Calculated properties

r²SCAN run on LiScTaCoCu2Al3 [No. 6] finished: average distance from the Ta site to its 11 nearest neighbors = 2.823 Å